First-principles data

Formula	Space group	System	Functional	Remark	Mean electron effective mass [electron masses]
monoclinic Cu₄In₃GaO₈	P2/m	at 12 GPa	GGA-PBE	-	0.49
trigonal Al₃PAs₂	P3m1	+1.5% biaxial strain in the (11-20) plane	revTPSS	doubtful	0.32
Al2NP	P-6m2	-	DFT-LDA	-	0.13
tetragonal CsCuTiN₂	P4̄m2	-	RPBE	-	0.58